First-principles data

cubic hafnium monosilicide (HfSi) in F-43m was studied in HSE06, where its heat of formation equals 0.51 eV atom⁻¹. In the lab, HfSi (Pnma) shows a formation enthalpy of -142 kJ/mol (298 K).
monoclinic potassium pentaselenide (K2Se5) in C2/m was studied in r2SCAN+rVV10, where its heat of formation equals -0.70 eV atom⁻¹.
CsTl4InAl4Ge5O20 in P-4 was studied in HSE06, where its heat of formation equals -1.98 eV atom⁻¹.
Within r2SCAN+U, monoclinic KCoMn2O6 in C2/m is found to have a heat of formation of -1.81 eV atom⁻¹.
Within r²SCAN, monoclinic Y2AlTe2Cl5 in C2/m is found to have a heat of formation of -2.02 eV atom⁻¹.
rhombohedral LuAgZn2Te4 in R3m was studied in r2SCAN+rVV10, where its heat of formation equals -0.74 eV atom⁻¹.
Within r2SCAN+U+rVV10, Cu2SiC2O2F6 in P-3 is found to have a heat of formation of -1.92 eV atom⁻¹.
Within r²SCAN, orthorhombic palladium ditelluride (PdTe2) in Pnnm is found to have a heat of formation of -0.29 eV atom⁻¹. In experiments on PdTe2 (P-3m1), the formation enthalpy is -75.75 kJ/mol (298.15 K, solution calorimetry).